Computed values

monoclinic HfO₂(-111) hydroxylated to 2.3 bridged and 2.3 terminal OH groups/nm², surface Hf atom (bonded to 6 O, and to O of the adsorbate; 1.8 Å below the adsorbate-free surface's top heavy atom) beside the adsorbed product of the step O-H* + O-Hf(OMe)3* → (O)2Hf(OMe)2* + MeOH (earlier: Hf(OMe)4 monomer binds at O-H and loses OMe as MeOH), surface coverage 0.76 nm⁻² | HSE06 ΔSCF on r2SCAN+rVV10 geometries (remark: its lab check passed, but had no case like this; its calibration, in a metal, may not carry over; the product may have lower forms; less sure for a transition metal in a compound) | binding energy E_b of the hafnium 4f7/2 level with respect to the vacuum level of the surface without adsorbates (calibrated to one measured line) 21.41 eV